Calculated properties

bare W(110), reaction SiH3(NSi2H6) → SiH2(NSi2H6)* + H* at a full inhibitor layer of aniline (bound by aniline → C6H6N* + ½ H2; 2.0 per nm²), 1.48 nm² cell, gas at 10 Pa | transition-state theory on optB88-vdW//r2SCAN+rVV10 (remark: not checked against measurements; from a constrained structure, not a true saddle; with estimated vibrations) | base-10 logarithm of the reactive sticking coefficient, 250 °C: 0.0
a-Al$_2$O$_3$ (7.2 OH/nm²), reaction Mo(C6H6)2 → Mo(C6H6)* + C6H6, 1.11 nm² cell, gas at 10 Pa | transition-state theory on r2SCAN+rVV10 (remark: this method missed its lab check on sticking probabilities; a higher saddle may lie on the way; a lower path may exist; a structure isn't fully relaxed; an upper limit; one patch of a glass that a learned potential made; the slab has a lower form) | base-10 logarithm of the reactive sticking coefficient, 250 °C: -12.3
ligand-exchange pathway from Rh(CH2CHCH2)(CO)2 + AlCl3 to RhCl(CO)2 + Al(CH2CHCH2)Cl2 in the gas phase | transition-state theory with Eckart tunneling on ωB97M-V//ωB97X-D3(BJ) (remark: not checked against measurements; in ωB97M-V at 300 °C it's limited by the products' separation, so only an upper bound; overstated, as the saddle lies below the reactants) | log10 of the reaction efficiency k/k$_{coll}$ at 100 °C in the high-pressure limit: -21.0 | log10 of the reaction efficiency k/k$_{coll}$ at 200 °C in the high-pressure limit: -16.2 | log10 of the reaction efficiency k/k$_{coll}$ at 300 °C in the high-pressure limit: -13.1 | log10 of the reaction efficiency k/k$_{coll}$ at 400 °C in the high-pressure limit: -10.9
bare Mo(110) slab, reaction GaCl3 → GaCl2* + Cl* at a full inhibitor layer of butanethiol (bound by BuSH → C4H9S* + ½ H2; 5.9 per nm²), less one molecule per cell,, 1.54 nm² cell, gas at 10 Pa | transition-state theory on rev-vdW-DF2//r2SCAN+rVV10 (remark: not checked against measurements; from a constrained structure, not a true saddle; the inhibitors move aside, over an unknown barrier; the top may be a constrained point on the way into the layer; with estimated vibrations) | base-10 logarithm of the reactive sticking coefficient, 250 °C: 0.0
bare C54-TiSi$_2$(001) slab, reaction MoO2Cl2 → MoO2Cl* + Cl* at a full inhibitor layer of pyridine (bound by pyridine → C5H4N* + H*; 3.8 per nm²), less one molecule per cell,, 1.57 nm² cell, gas at 10 Pa | transition-state theory on optB88-vdW//r2SCAN+rVV10 (remark: not checked against measurements; from a constrained structure, not a true saddle; the slab has a lower form; with estimated vibrations) | base-10 logarithm of the reactive sticking coefficient, 400 °C: 0.0
addition reaction MoO$_2$F$_2$ + HCHO → Mo(HCOO)(OH)F$_2$ in the gas phase | transition-state theory with Eckart tunneling on ωB97M-V//ωB97X-D3(BJ) (remark: not checked against measurements; needs a change of spin, so may be far slower; may be far slower at low pressure) | log10 of the singlet-channel reaction efficiency k/k$_{coll}$ at 100 °C in the high-pressure limit: -31.4 | log10 of the singlet-channel reaction efficiency k/k$_{coll}$ at 200 °C in the high-pressure limit: -26.5 | log10 of the singlet-channel reaction efficiency k/k$_{coll}$ at 300 °C in the high-pressure limit: -23.1 | log10 of the singlet-channel reaction efficiency k/k$_{coll}$ at 400 °C in the high-pressure limit: -20.6
gas-phase reaction MoOCl4 + SiF(OSiH3)3 → Mo(OSi(OSiH3)3)Cl4F, second reactant: a molecular model of a fluoride; surface modeled: silica | transition-state theory with Eckart tunneling on ωB97M-V//ωB97X-D3(BJ) (remark: not checked against measurements) | log10 of the reaction efficiency k/k$_{coll}$ at 100 °C in the high-pressure limit: -25.1 | log10 of the reaction efficiency k/k$_{coll}$ at 200 °C in the high-pressure limit: -21.3 | log10 of the reaction efficiency k/k$_{coll}$ at 300 °C in the high-pressure limit: -18.8 | log10 of the reaction efficiency k/k$_{coll}$ at 400 °C in the high-pressure limit: -17.0
ligand redistribution Ir(CH$_2$CHCH$_2$)(CO)$_3$(g) + Al(CH$_3$)$_3$(g) → Ir(CH$_3$)(CO)$_3$(g) + Al(CH$_2$CHCH$_2$)(CH$_3$)$_2$(g) | transition-state theory with Eckart tunneling on ωB97M-V//ωB97X-D3(BJ) (remark: not checked against measurements; part of the path wasn't followed, so the barrier may be higher; a lower saddle may exist) | log10 of the reaction efficiency k/k$_{coll}$ at 100 °C in the high-pressure limit: -16.0 | log10 of the reaction efficiency k/k$_{coll}$ at 200 °C in the high-pressure limit: -13.9 | log10 of the reaction efficiency k/k$_{coll}$ at 300 °C in the high-pressure limit: -12.5 | log10 of the reaction efficiency k/k$_{coll}$ at 400 °C in the high-pressure limit: -11.5
w-CoO(0001) with a bridging OH density of 5.7 × 10¹⁴ cm⁻² (Co native oxide model), reaction MoF6 → MoF5* + F*, 1.40 nm² cell, gas at 10 Pa | transition-state theory on r2SCAN+rVV10 (remark: this method missed its lab check on sticking probabilities; a higher saddle may lie on the way; a lower path may exist; other bonds change too; the saddle may be that of another motion) | base-10 logarithm of the reactive sticking coefficient, 250 °C: 0.0
amorphous HfO2 with 6.7 OH per nm², reaction O-H* + Zr(NMe2)4 → O-Zr(NMe2)3* + HNMe2 (Zr(NMe2)4 = tetrakis(dimethylamido)zirconium), 1.19 nm² cell, gas at 10 Pa | transition-state theory on rev-vdW-DF2//r2SCAN+rVV10 (remark: this method missed its lab check on sticking probabilities; an upper limit; no saddle was found; one patch of a glass that a learned potential made; with estimated vibrations) | base-10 logarithm of the reactive sticking coefficient, 250 °C: 0.0
amorphous MoO$_3$, OH coverage 4.1 nm⁻² (native MoOx model), reaction O-H* + Hf(OtBu)4 → O-Hf(OtBu)3* + tBuOH (Hf(OtBu)4 = tetrakis(tert-butoxo)hafnium), 1.46 nm² cell, gas at 10 Pa | transition-state theory on rev-vdW-DF2//r2SCAN+rVV10 (remark: this method missed its lab check on sticking probabilities; an upper limit; no saddle was found; one patch of a glass that a learned potential made; with estimated vibrations) | base-10 logarithm of the reactive sticking coefficient, 250 °C: 0.0
bare Ru(0001) slab, reaction TiCl4 → TiCl4* (between the inhibitors) at a full inhibitor layer of bis(dimethylamino)dimethylsilane (bound by SiMe2(NMe2)2 → SiC6H17N2* + ½ H2; 1.9 per nm²), 1.57 nm² cell, gas at 10 Pa | transition-state theory on optB88-vdW//r2SCAN+rVV10 (remark: not checked against measurements; from a constrained structure, not a true saddle; the inhibitors move aside, over an unknown barrier; the top may be a constrained point on the way into the layer; with estimated vibrations) | base-10 logarithm of the reactive sticking coefficient, 250 °C: 0.0
gas-phase protolysis MoH2Cp2 + HCOOH → MoH(HCOO)Cp2 + H2 | transition-state theory with Eckart tunneling on ωB97M-V//ωB97X-D3(BJ) (remark: this method missed its lab check on rates) | log10 of the reaction efficiency k/k$_{coll}$ at 100 °C in the high-pressure limit: -23.8 | log10 of the reaction efficiency k/k$_{coll}$ at 200 °C in the high-pressure limit: -19.8 | log10 of the reaction efficiency k/k$_{coll}$ at 300 °C in the high-pressure limit: -17.1 | log10 of the reaction efficiency k/k$_{coll}$ at 400 °C in the high-pressure limit: -15.2
ligand redistribution ZrF$_4$(g) + SiH$_2$Cl$_2$(g) → ZrClF$_3$(g) + SiH$_2$ClF(g) | transition-state theory with Eckart tunneling on ωB97M-V//ωB97X-D3(BJ) (remark: not checked against measurements) | log10 of the reaction efficiency k/k$_{coll}$ at 100 °C in the high-pressure limit: -9.1 | log10 of the reaction efficiency k/k$_{coll}$ at 200 °C in the high-pressure limit: -8.2 | log10 of the reaction efficiency k/k$_{coll}$ at 300 °C in the high-pressure limit: -7.6 | log10 of the reaction efficiency k/k$_{coll}$ at 400 °C in the high-pressure limit: -7.2
gas-phase protolysis Pt(CH3)3Cp + HCl → Pt(CH3)2CpCl + CH4 | transition-state theory with Eckart tunneling on ωB97M-V//ωB97X-D3(BJ) (remark: this method missed its lab check on rates) | log10 of the reaction efficiency k/k$_{coll}$ at 100 °C in the high-pressure limit: -22.0 | log10 of the reaction efficiency k/k$_{coll}$ at 200 °C in the high-pressure limit: -18.4 | log10 of the reaction efficiency k/k$_{coll}$ at 300 °C in the high-pressure limit: -16.0 | log10 of the reaction efficiency k/k$_{coll}$ at 400 °C in the high-pressure limit: -14.4
bare TiN(100) surface, reaction RuO4 → RuO3* + O* at a full inhibitor layer of butanal (bound by butanal → C4H7O* + ½ H2; 5.6 per nm²), 1.78 nm² cell, gas at 10 Pa | transition-state theory on rev-vdW-DF2//r2SCAN+rVV10 (remark: not checked against measurements; a higher saddle may lie on the way; each molecule is taken to wait as the bound ion; from a constrained structure, not a true saddle; its electronic state is in doubt; the inhibitors move aside, over an unknown barrier; the top may be a constrained point on the way into the layer; with estimated vibrations) | base-10 logarithm of the reactive sticking coefficient, 250 °C: -5.1
ligand redistribution InCl$_3$(g) + Al(C$_2$H$_5$)$_3$(g) → In(C$_2$H$_5$)Cl$_2$(g) + Al(C$_2$H$_5$)$_2$Cl(g) | transition-state theory with Eckart tunneling on ωB97M-V//ωB97X-D3(BJ) (remark: not checked against measurements; in ωB97M-V at 300 °C it's limited by collisions, so only an upper bound; part of the path wasn't followed, so the barrier may be higher; overstated, as the saddle lies below the reactants) | log10 of the reaction efficiency k/k$_{coll}$ at 100 °C in the high-pressure limit: 0.0 | log10 of the reaction efficiency k/k$_{coll}$ at 200 °C in the high-pressure limit: 0.0 | log10 of the reaction efficiency k/k$_{coll}$ at 300 °C in the high-pressure limit: 0.0 | log10 of the reaction efficiency k/k$_{coll}$ at 400 °C in the high-pressure limit: 0.0
protolytic elimination of HCl from SiCl$_4$ + HI to form SiCl$_3$I in the gas phase | transition-state theory with Eckart tunneling on ωB97M-V//ωB97X-D3(BJ) (remark: this method missed its lab check on rates) | log10 of the reaction efficiency k/k$_{coll}$ at 100 °C in the high-pressure limit: -29.4 | log10 of the reaction efficiency k/k$_{coll}$ at 200 °C in the high-pressure limit: -23.9 | log10 of the reaction efficiency k/k$_{coll}$ at 300 °C in the high-pressure limit: -20.3 | log10 of the reaction efficiency k/k$_{coll}$ at 400 °C in the high-pressure limit: -17.7
gas-phase protolysis Si(CH3)3(N(CH3)2) + HI → SiI(CH3)3 + HN(CH3)2 | transition-state theory with Eckart tunneling on ωB97M-V//ωB97X-D3(BJ) (remark: this method missed its lab check on rates; overstated, as the saddle lies below the reactants) | log10 of the reaction efficiency k/k$_{coll}$ at 100 °C in the high-pressure limit: -7.3 | log10 of the reaction efficiency k/k$_{coll}$ at 200 °C in the high-pressure limit: -6.8 | log10 of the reaction efficiency k/k$_{coll}$ at 300 °C in the high-pressure limit: -6.5 | log10 of the reaction efficiency k/k$_{coll}$ at 400 °C in the high-pressure limit: -6.3
gas-phase protolysis Ru(dmpd)2 + HCOOH → Ru(HCOO)(dmpd) + Hdmpd, Hdmpd: 2,4-dimethyl-1,3-pentadiene, dmpd: 2,4-dimethylpentadienyl | transition-state theory with Eckart tunneling on ωB97M-V//ωB97X-D3(BJ) (remark: this method missed its lab check on rates; part of the path wasn't followed, so the barrier may be higher) | log10 of the reaction efficiency k/k$_{coll}$ at 100 °C in the high-pressure limit: -11.1 | log10 of the reaction efficiency k/k$_{coll}$ at 200 °C in the high-pressure limit: -10.0 | log10 of the reaction efficiency k/k$_{coll}$ at 300 °C in the high-pressure limit: -9.2 | log10 of the reaction efficiency k/k$_{coll}$ at 400 °C in the high-pressure limit: -8.7
gas-phase reaction SiCl3(CH2CH2CH3) + B(OH)(OSiH3)2 → SiCl2(CH2CH2CH3)(OB(OSiH3)2) + HCl, second reactant: a molecular model of boron's hydroxyl; surface modeled: silica | transition-state theory with Eckart tunneling on ωB97M-V//ωB97X-D3(BJ) (remark: not checked against measurements; part of the path wasn't followed, so the barrier may be higher) | log10 of the reaction efficiency k/k$_{coll}$ at 100 °C in the high-pressure limit: -19.9 | log10 of the reaction efficiency k/k$_{coll}$ at 200 °C in the high-pressure limit: -17.1 | log10 of the reaction efficiency k/k$_{coll}$ at 300 °C in the high-pressure limit: -15.4 | log10 of the reaction efficiency k/k$_{coll}$ at 400 °C in the high-pressure limit: -14.1
a-SiO$_2$ (4.1 OH/nm²), reaction [C4H10O3P]* + Ru(PhEt)(Et-chd) → [C4H10O3P]Ru(PhEt)* + Et-chd (Ru(PhEt)(Et-chd) = (1-ethyl-1,4-cyclohexadiene)(ethylbenzene)ruthenium) at a full inhibitor layer of butylphosphonic acid (bound by BuPO3H2 + OH* → PC4H10O3* + H2O; 3.4 per nm²), 1.45 nm² cell, gas at 10 Pa | transition-state theory on HSE06-D3(BJ)//r2SCAN+rVV10 (remark: not checked against measurements; no saddle was found; one patch of a glass that a learned potential made; the products lie above the transition state; the slab has a lower form; with estimated vibrations) | base-10 logarithm of the reactive sticking coefficient, 250 °C: -26.4
the gas-phase addition MoO2Br2 + BH3 → MoH(O)(BH2O)Br2 | transition-state theory with Eckart tunneling on ωB97M-V//ωB97X-D3(BJ) (remark: not checked against measurements; in ωB97M-V at 300 °C it's limited by collisions, so only an upper bound; overstated, as the saddle lies below the reactants; may be far slower at low pressure) | log10 of the reaction efficiency k/k$_{coll}$ at 100 °C in the high-pressure limit: 0.0 | log10 of the reaction efficiency k/k$_{coll}$ at 200 °C in the high-pressure limit: 0.0 | log10 of the reaction efficiency k/k$_{coll}$ at 300 °C in the high-pressure limit: 0.0 | log10 of the reaction efficiency k/k$_{coll}$ at 400 °C in the high-pressure limit: -0.2
gas-phase reaction RuO4 + Si(OOH)(OSiH3)3 → RuO3(OOSi(OSiH3)3)(OH), second reactant: a molecular model of a hydroperoxide; surface modeled: silica | transition-state theory with Eckart tunneling on ωB97M-V//ωB97X-D3(BJ) (remark: not checked against measurements) | log10 of the reaction efficiency k/k$_{coll}$ at 100 °C in the high-pressure limit: -20.1 | log10 of the reaction efficiency k/k$_{coll}$ at 200 °C in the high-pressure limit: -17.2 | log10 of the reaction efficiency k/k$_{coll}$ at 300 °C in the high-pressure limit: -15.3 | log10 of the reaction efficiency k/k$_{coll}$ at 400 °C in the high-pressure limit: -14.0